Simulation summary

Within DD-PBE0 on HSE06 geometries, Al on Hf's site next to Ta on Hf's site in HfO2 in Pca21 (charge +1, spin 1/2, about C1 symmetry, nucleus: Hf with 7 O at 2.02 to 2.46 Å, 2.46 Å from the atom with the most spin) (remark: the electron may be partly the host's own; the isotropic part lacks core polarization) is found to have an isotropic hyperfine coupling constant of ¹⁷⁷Hf of -8.87 MHz and an axial part (A∥ − A_iso)/2 of the ¹⁷⁷Hf hyperfine tensor of 0.34 MHz.